r²SCAN predicts that cubic FrVN2 (#227) has an energy above the convex hull of 0.0 meV per atom, a crystal density of 6.83 g cm⁻³ and an energy of formation including the spin-orbit interaction of -0.891 eV/atom.
r²SCAN gives orthorhombic MgMnZn6 (#25) a ΔE_f of -0.1 eV/atom.
r²SCAN gives rhombohedral Zn7Ga12Al (#148) a ρλ along the worst axis of 12.7 ×10⁻¹⁶ Ω m².
HSE06 gives monoclinic AgAl2Te3I (#8) a calculated band gap of 2.0 eV.
r²SCAN gives Ag2Au3In2 (C2/m) a Drude plasma energy ħΩ_p of 7.59 eV, a Fermi velocity v_F (rms) of 12.0 ×10⁵ m/s, an electrical resistivity times electron MFP of 10.6 ×10⁻¹⁶ Ω m², a minimum plasma energy ħω_p of 7.29 eV, a maximum plasma frequency of 7.73 eV and a product of bulk resistivity and mean free path (ρ_0λ) along the optimal axis of 9.94 ×10⁻¹⁶ Ω m².
HSE06 gives Ag2HgCl4 (I-4) a calculated smallest direct band-gap energy E_g,dir of 2.30 eV, a calculated energy gap including spin-orbit interaction of 2.05 eV and a calculated smallest same-k valence-to-conduction gap with SOC of 2.28 eV.
r²SCAN predicts that Pd14GaTe (Amm2) has a ⟨q_Bader⟩(Pd) of -0.08 e, a ⟨q_Bader⟩(Ga) of 0.69 e and a ⟨q_Bader⟩(Te) of 0.44 e.
r²SCAN gives triclinic Na3PaZr2Se6 (#2) a magnetic moment of 0.0 Bohr magnetons per atom.
r²SCAN gives triclinic Rb2RuBr2F4 (#2) a magnetic moment of 0.0 Bohr magnetons per atom.
r2SCAN+U predicts that Ca3Co2O6 (C2/c) has a stiffness coefficient c46 of -9.0 GPa.
r²SCAN gives monoclinic SrNiN3 (#12) a stiffness coefficient c44 of 8.7 GPa, a stiffness coefficient c55 of 7.2 GPa, a stiffness coefficient c66 of 9.3 GPa, a stiffness coefficient c15 of 4.2 GPa, a stiffness coefficient c25 of -1.6 GPa and a stiffness coefficient c35 of -2.2 GPa.
r²SCAN gives hexagonal ZnHf4N3 (#194) an absorptive part of the interband relative permittivity at 3 eV of 7.2 and an absorptive part of the interband relative permittivity at 5 eV of 4.2.